Compound	Symmetry	Case	Method	Remark	Result
TiCrAl6	P4/mmm	neutral Cr vacancy, 32-atom cell, from the pure elements	r2SCAN meta-GGA	-	E_form 1.5 eV
AgCu9	P4/m	neutral Cu vacancy (next to 12 Cu), 30-atom cell, Cu-rich	DFT (PBEsol)	-	E_form 1.3 eV
tetragonal RbLiWO4(100) surface	I-4	5.8 Å film	SG4	-	CBM depth below vacuum 1.2 eV
tetragonal Cs4KCuO2Se	P4/mmm	bromine dopant on a selenium site, 1 in 4	HSE06 hybrid DFT	-	calculated maximum gap around the Fermi energy 1.508 eV; largest on-site spin moment 0.041 Bohr magnetons
TaRuCu3Pt	R3m	-	r2SCAN meta-GGA	doubtful: the cell and its end members may not have kept one structure	energy relative to the composition-weighted average of TaRuCu4 and TaRuPt4 in their F-43m forms -42.16 meV per atom
K2CdSnS4	I-4	-	DFT (PBEsol)	-	softest optical mode frequency at q = 0 (negative if unstable) 53.93 cm-1
monoclinic LiO	C2/m	magnesium dopant on a lithium site, 4.17% Mg	DFT (PBEsol)	-	total spin magnetic moment of the cell 1 Bohr magnetons; largest on-site spin moment 0.426 Bohr magnetons
triclinic CrCoTe2Br2	P-1	-	HISS	-	calculated band gap 0.2 eV
tetragonal Ca2AgZn4Ge3	P-4m2	neutral antisite zinc on the calcium sublattice, 30-atom cell	DFT-LDA	-	DOS within ~0.4 eV of E_F 0.264 states/eV per atom
orthorhombic V3AsN(110) surface	Cmcm	5.9 Å film	r2SCAN meta-GGA	-	surface energy σ 1.9 J/m²
orthorhombic BiSF	Pnma	nanosheet, 3 layers	HISS+SOC	-	CBM depth below vacuum 4.4 eV
wolframite-type MgMoO4	-	-	HSE06 hybrid DFT	doubtful	hole effective mass (harmonic mean over directions) 2.296 mₑ
tetragonal Ta5W4Pt	P4/mmm	-	PET-OMat-S (machine-learned potential)	-	V/N 17 A^3/atom
wolframite-type MgWO4	-	rhenium dopant on a magnesium site, 1 in 4	r2SCAN meta-GGA	-	total spin magnetic moment of the cell 1 Bohr magnetons
orthorhombic ordered Ga0.5Al0.5N(010) surface	Pna2_1	9.4 Å film	LAK	doubtful: it includes the strain energy of another functional's geometry	surface energy σ 2.2 J/m²
Al5P2AsSb2	R3m	(11-20) surface, 4.1 Å film	GAM	doubtful: it includes the strain energy of another functional's geometry	surface energy σ 0.4 J/m²
Sr2PdIn2Sn4	I4/mmm	(101) surface, 11.4 Å film	HSE06 hybrid DFT	-	DOS within ~0.2 eV of E_F 0.410 states/eV per atom
orthorhombic Cs2Li3GaO4	Ibam	neutral vacancy on the lithium sublattice (site 1 of 2), 40-atom cell	r2SCAN+D4	-	total spin magnetic moment of the cell 1 Bohr magnetons; largest on-site spin moment 0.107 Bohr magnetons
monoclinic PbCdSn2S4	Pm	neutral vacancy on the sulfur sublattice (next to 4 Pb and 2 Sn), 32-atom cell, from the pure elements	LAK	doubtful: it includes the strain energy of another functional's geometry	E_form 1.9 eV
Ba2PtPd	P21/m	-	DFT-LDA	doubtful: it includes the strain energy of another functional's geometry	enthalpy of formation -0.6 eV per atom
tetragonal LaZn2Al2	I4/mmm	mercury dopant on an aluminum site, 1 in 10	r2SCAN+SOC	-	DOS within ~0.4 eV of E_F 0.331 states/eV per atom
orthorhombic ZrMnGe(010) surface	Pnma	3.7 Å film	PBEsol+SOC	-	electron work function 4.1 eV
hexagonal TaMnGe	P-62m	tungsten dopant on a tantalum site, 1 in 9	DFT (PBEsol)	doubtful	ΔE_sub 0.6 eV
monoclinic SrGeP2O8	C2/m	tin dopant on a phosphorus site, 1 in 8	HSE06 hybrid DFT	-	calculated maximum gap around the Fermi energy 3.195 eV; calculated gap between the highest occupied and lowest unoccupied levels 2.275 eV; total spin magnetic moment of the cell 1 Bohr magnetons; largest on-site spin moment 0.814 Bohr magnetons